YZrFe4Si4 (No. 123) / DFT (r2SCAN) / electronic density of states at the Fermi level N(EF) 0.34 per eV per atom
Rb2Eu2BiSb (No. 99) / r2SCAN+rVV10 / me* (∥ ab) 1.0 m_0 / effective mass of electrons along the crystallographic c axis 0.65 m_0
Ca2AlO3Cl (P4/nmm) / r2SCAN+rVV10 / energy above hull (E_hull) 0.0 meV atom⁻¹ / cohesive energy (E_coh) 5.83 eV per atom / ρ_calc 3.36 g/cm^3
YMg9Cu3 (No. 12) / DFT (r2SCAN) / imaginary part of the dielectric constant due to interband transitions at 0.5 eV 128 / imaginary part of the dielectric constant due to interband transitions at 0.75 eV 63 / imaginary part of the dielectric constant due to interband transitions at 1 eV 40 / imaginary part of the dielectric constant due to interband transitions at 1.25 eV 26 / imaginary part of the dielectric constant due to interband transitions at 1.5 eV 20 / imaginary part of the dielectric constant due to interband transitions at 2 eV 19